Calculated properties

| formula | space group | experiment | functional | result |
|---|---|---|---|---|
| CdCr2Te4 | Fd-3m | - | MACE-MPA-0 (machine-learned potential) | VRH shear modulus G 18.39 GPa; aggregate Young's modulus Y (VRH) 49.28 GPa; elastic stiffness c11 67.70 GPa; elastic stiffness c12 43.18 GPa; elastic stiffness c44 24.13 GPa; polycrystalline Poisson's ratio ν (Hill average) 0.340 |
| HgInSbSe | R3m, #160 | - | SevenNet-l3i5 (machine-learned potential) | VRH shear modulus G 12.95 GPa; aggregate Young's modulus Y (VRH) 34.99 GPa; elastic stiffness c11 58.74 GPa; elastic stiffness c12 31.99 GPa; elastic stiffness c13 27.19 GPa; elastic stiffness c33 63.32 GPa |
| Ba2Sc2O5 | P4/mmm, #123 | - | rigid-ion Morse (force field) | VRH shear modulus G 48.05 GPa; aggregate Young's modulus Y (VRH) 125.9 GPa; elastic stiffness c11 191.5 GPa; elastic stiffness c12 142.1 GPa; elastic stiffness c13 53.30 GPa; elastic stiffness c33 151.6 GPa |
| cubic SrMoO3 | Pm-3m, #221 | shear modulus = 70 GPa (cubic perovskite) | PET-MAD-S 1.6 (machine-learned potential) | VRH shear modulus G 77.20 GPa; aggregate Young's modulus Y (VRH) 201.6 GPa; elastic stiffness c11 311.3 GPa; elastic stiffness c12 103.2 GPa; elastic stiffness c44 63.11 GPa; polycrystalline Poisson's ratio ν (Hill average) 0.305 |
| VFeGa | I4mm, #107 | - | PET-OMat-S (machine-learned potential) | VRH shear modulus G 66.85 GPa; aggregate Young's modulus Y (VRH) 175.1 GPa; elastic stiffness c11 197.8 GPa; elastic stiffness c12 118.0 GPa; elastic stiffness c13 136.6 GPa; elastic stiffness c33 207.9 GPa |
| Sc2MnZrO6 | R3 | - | rigid-ion Morse (force field) | VRH shear modulus G 82.51 GPa; aggregate Young's modulus Y (VRH) 214.1 GPa; elastic stiffness c11 294.2 GPa; elastic stiffness c12 130.8 GPa; elastic stiffness c13 121.4 GPa; elastic stiffness c33 256.6 GPa |
| Li2PdBr6 | R-3 | - | LDA | VRH shear modulus G 11.56 GPa; aggregate Young's modulus Y (VRH) 29.72 GPa; elastic stiffness c11 48.86 GPa; elastic stiffness c12 14.71 GPa; elastic stiffness c13 14.98 GPa |
| Nb2Ta5 | R-3m | - | PET-OMat-S (machine-learned potential) | VRH shear modulus G 25.86 GPa; aggregate Young's modulus Y (VRH) 74.07 GPa; elastic stiffness c11 213.8 GPa; elastic stiffness c12 162.2 GPa; elastic stiffness c13 166.9 GPa; elastic stiffness c33 211.0 GPa |
| Nb6Si2BC | C2/m, #12 | - | PET-OMat-S (machine-learned potential) | VRH shear modulus G 126.3 GPa; aggregate Young's modulus Y (VRH) 314.6 GPa; polycrystalline Poisson's ratio ν (Hill average) 0.245; aggregate compressional wave velocity V_P 7.255 km/s; transverse sound velocity v_t of the polycrystalline aggregate 4.215 km/s; Θ_D (elastic) 566.4 K |
| ZrFeCoGa | F-43m, #216 | - | PET-OMat-S (machine-learned potential) | VRH shear modulus G 91.25 GPa; aggregate Young's modulus Y (VRH) 230.2 GPa; elastic stiffness c11 284.1 GPa; elastic stiffness c12 98.99 GPa; elastic stiffness c44 90.38 GPa; polycrystalline Poisson's ratio ν (Hill average) 0.261 |
| CuSiP2 | I-42d | - | PET-OMAD-S (machine-learned potential) | VRH shear modulus G 16.57 GPa; aggregate Young's modulus Y (VRH) 47.12 GPa; elastic stiffness c11 112.9 GPa; elastic stiffness c12 105.7 GPa; elastic stiffness c13 87.08 GPa; elastic stiffness c33 120.2 GPa |
| LaAgSbF | P4/nmm, #129 | - | PET-MAD-S 1.6 (machine-learned potential) | VRH shear modulus G 28.32 GPa; aggregate Young's modulus Y (VRH) 75.37 GPa; elastic stiffness c11 128.2 GPa; elastic stiffness c12 59.50 GPa; elastic stiffness c13 63.94 GPa; elastic stiffness c33 71.74 GPa |
| Zr2AlO5 | Cmcm, #63 | - | MACE-MPA-0 (machine-learned potential) | VRH shear modulus G 23.70 GPa; aggregate Young's modulus Y (VRH) 67.42 GPa; polycrystalline Poisson's ratio ν (Hill average) 0.423; aggregate compressional wave velocity V_P 6.156 km/s; transverse sound velocity v_t of the polycrystalline aggregate 2.253 km/s; Θ_D (elastic) 325.0 K |
| Ca2Ti2SnO8 | C2/m | - | rigid-ion Morse (force field) | VRH shear modulus G 49.37 GPa; aggregate Young's modulus Y (VRH) 130.9 GPa; polycrystalline Poisson's ratio ν (Hill average) 0.325; aggregate compressional wave velocity V_P 6.811 km/s; transverse sound velocity v_t of the polycrystalline aggregate 3.465 km/s; Θ_D (elastic) 490.1 K |
| Ti2FeF9 | P-3m1, #164 | - | CHGNet 0.3.0 (machine-learned potential) | VRH shear modulus G 21.84 GPa; aggregate Young's modulus Y (VRH) 59.99 GPa; elastic stiffness c11 107.3 GPa; elastic stiffness c12 56.20 GPa; elastic stiffness c13 71.71 GPa; elastic stiffness c33 99.03 GPa |
| Nb3SiC | Cmcm, #63 | - | PET-MAD-S 1.6 (machine-learned potential) | VRH shear modulus G 121.2 GPa; aggregate Young's modulus Y (VRH) 304.5 GPa; polycrystalline Poisson's ratio ν (Hill average) 0.256; aggregate compressional wave velocity V_P 7.086 km/s; transverse sound velocity v_t of the polycrystalline aggregate 4.058 km/s; Θ_D (elastic) 551.9 K |